zinc-blende GaAs, As_Ga, charge +1, spin 1/2, about Td symmetry, nucleus: As with 4 As at 2.53 to 2.54 Å, part of the defect, 2.53 Å from the atom with the most spin; HSE06 (remark: the isotropic part lacks core polarization; in a test radical the isotropic part was over 25% off the all-electron value); ⁷⁵As isotropic hyperfine coupling constant a_iso: 2904 MHz; b(⁷⁵As) (anisotropic hf term, A∥ = a + 2b): 0.00 MHz